DFT results

At the r2SCAN+rVV10 level, the etch step (*O)2SiF2 + PF5(g) → (*O)SiF3 + *OPF4 (PF5 breaking the Si-O back bond) on α-quartz SiO2(0001) with 9.7 geminal silanols per nm² (1.44 nm² cell) shows a length of the new silicon–fluorine bond in the reaction product of 1.56 Å and a length of the new oxygen–phosphorus bond in the reaction product of 1.59 Å.